Simulation summary

orthorhombic TiV5 [Cmmm], (100) slab, 8.6 Å film
functional: optB88-vdW
work function: 4.35 eV